When the (110) surface plane of Al1 Au1 S2 (P2/c) (15.7 Å thick) is calculated with PET-OMAD-S (machine-learned potential), the surface energy σ is 0.61 J m⁻².
When SnPbCd8Se2Te8 (Cmmm) is calculated with r2SCAN-L (remark: doubtful: it includes the strain energy of another functional's geometry), the mixing energy relative to SnCd4SeTe4 and PbCd4SeTe4 in the I4/mmm structure is -0.725 meV/atom.
When Hf1 S8 Ta1 V2 (P2/m) is calculated with rev-vdW-DF2, the magnetization M is 0.20 Bohr magnetons per atom.
When iron incorporated on the cobalt sublattice (FeCo) (next to 6 Al, 2 Co and 4 Ta) in Al3 Co3 Ta2 (P-4m2) (1 in every 12 substituted) is calculated with N12 (remark: doubtful: it includes the strain energy of another functional's geometry), the substitution energy E_sub is 0.19 eV.
We ran HSE on Ga2Al8P4Sb5As (C2) and found that its mixing energy relative to GaAl4P2As3 and GaAl4P2Sb3 in the Imm2 structure is 10.71 meV/atom.
We ran HSE on a neutral nickel-on-iridium antisite defect (NiIr) in B3 Ir3 Ni1 (R-3) (28-atom cell, μi = μi(pure element)) (remark: doubtful: it includes the strain energy of another functional's geometry) and found that its E_form is 0.38 eV.
When a neutral vacancy on the oxygen sublattice (VO) (next to 2 Fe and 2 Ti) in FeTi2O5 (iron dititanate) (Cmcm) (48-site supercell) is calculated with HSE (remark: doubtful), the theoretical max. energy gap near EF is 1.437 eV.
We ran SOGGA on the (110) surface of Pd3InSn2 (Cmcm) (12.2 Å film) (remark: doubtful: it includes the strain energy of another functional's geometry) and found that its surface energy σ is 1.20 J m⁻².
We ran GAM on the (110) surface plane of Au3 Hf2 (I4/mmm) (9.8 Å thick) and found that its workfunction is 4.31 eV.
When Ag1 Au10 Ir1 (P-1) is calculated with SevenNet-0 (machine-learned potential), the formation enthalpy is 0.10 eV per atom.
When a neutral vacancy on the sulfur sublattice (VS) (site 2 of 3) in S3 Sn1 Te1 Zr1 (P3m1) (24-atom cell, μi = μi(pure element)) is calculated with MACE-MPA-0 (machine-learned potential) (remark: doubtful: it includes the strain energy of another functional's geometry), the E_form is 1.36 eV.
When V11Ir (Immm) is calculated with HSE, the density of electronic states g(E) within roughly 0.4 eV on either side of the Fermi level is 0.938 states/eV per atom.